formula & case & theory & remark & result \\
\hline
amorphous HfO2 with 6.7 OH per nm² & tetrakis(ethylmethylamido)hafnium adsorbed on a full inhibitor layer of ethanol (bound by EtOH + OH* → C2H5O* + H2O; 5.9 per nm²), 1.19 nm² cell & transition-state theory on HSE06-D3(BJ)//r2SCAN+rVV10 & not checked against measurements; crowded by its periodic images; one patch of a glass that a learned potential made; with estimated vibrations & molecular desorption activation energy from the local Arrhenius slope at 250 °C 0.91 eV; log10[k_des,mol (s⁻¹)] at 150 °C 9.6; log10[k_des,mol (s⁻¹)] at 250 °C 11.7; log10[k_des,mol (s⁻¹)] at 350 °C 13.1 \\
TiN(111), with a full layer of O in the places of the next N, and H on one O in three, carrying the product of O-H* + CoCp2 → O-Co(C5H5)* + CpH & H2 adsorbed, supercell area of 0.93 nm² & transition-state theory on rev-vdW-DF2//r2SCAN+rVV10 & not checked against measurements; the precursor's own reaction is doubtful & molecular desorption activation energy from the local Arrhenius slope at 250 °C 0.02 eV; log10[k_des,mol (s⁻¹)] at 150 °C 12.4; log10[k_des,mol (s⁻¹)] at 250 °C 12.5; log10[k_des,mol (s⁻¹)] at 350 °C 12.5; log10[k_des,mol (s⁻¹)] at 450 °C 12.5 \\
α-cristobalite SiO2(101) surface with a single-silanol density of 4.9 nm⁻² & reaction O-H* + Hf(MeCp)2Me(OMe) → O-Hf(MeCp)2Me* + MeOH (Hf(MeCp)2Me(OMe) = methoxo(methyl)bis(methylcyclopentadienyl)hafnium), supercell area of 1.63 nm² & ωB97M-V//r2SCAN+rVV10 & r2SCAN+rVV10 missed its lab check on barriers & surface reaction barrier starting from the adsorbed state 0.38 eV; TS energy relative to separated reactants -0.81 eV \\
clean (110) facet of W & H2O adsorbed on a full inhibitor layer of benzenethiol (bound by PhSH → C6H5S* + ½ H2; 2.0 per nm²), supercell area of 1.48 nm² & optB88-vdW//r2SCAN+rVV10 & r2SCAN+rVV10 missed its lab check on layers' densities and losses & energy change on adsorption of the intact molecule (negative if bound) -0.30 eV \\